Calculated properties

With vdW-DF3-opt1, we obtain for delafossite ScCuO2 (R-3m) (+1.5% biaxial strain in the (11-20) plane) a lowest Γ-point phonon frequency excluding acoustic modes (imaginary reported as negative) of 135.1 cm⁻¹.